Simulation summary

Q: What does DFT (PBEsol) give for LaLu3Co4Si4 in I4mm?
A: The volume is 16.7 Å3/atom.

Q: What does PET-MAD-S 1.6 (machine-learned potential) give for Y4Rh4PbSi3 in I4mm?
A: The volume is 20.0 Å3/atom.

Q: What does DFT (PBEsol) give for InNiBi in F-43m?
A: The volume is 21.3 Å3/atom.

Q: What does DFT (PBEsol) give for In$_{3}$PSb$_{2}$ in Pmm2?
A: The volume is 31.3 Å3/atom.